Simulation summary

H-containing amorphous SiBCN (8 at.% H, simulated as Si28B24N54C8H10), one CH4 molecule / rev-vdW-DF2 on r2SCAN+rVV10 geometries (remark: not checked against measurements; the glass is a bond-switching model; for the intact gas, which may also react with the glass; in some cells counted from a lower form of the glass) / barrier to diffusion (highest point of the easiest path through the glass, relative to the lowest site, median over 5 cells) 2.40 eV